[GGA-PBEsol] NaLiMn₂O₄ (P2), -3% uniaxial strain along [001], other dimensions held (remark: doubtful: the k-points may have missed a band edge, or a crossing of bands): conduction-band effective mass = 1.78 m₀
[GGA-PBEsol] KCuH2O2 (C2): conduction-band effective mass = 0.86 m₀
[GGA-PBEsol] CsAu₃O₂ (P3̄m1), on the lattice of CsAg3O2: conduction-band effective mass = 0.79 m₀
[GLLB-SC] Na₂PdC₂ (P3̄m1), -1% biaxial strain in the (0001) plane: conduction-band effective mass = 0.31 m₀
[DFT-LDA] Li₃Bi (Fm3̄m), at 2 GPa: conduction-band effective mass = 0.36 m₀
[r²SCAN] Sc3AlN4 (P-43m), -1.5% uniaxial strain along [110]: conduction-band effective mass = 0.49 m₀
[GGA-PBE] HfSiC₂ (P3m1): conduction-band effective mass = 0.59 m₀
[GGA-PBEsol] Sn₃GeSi₂N₈ (Imm2): conduction-band effective mass = 0.19 m₀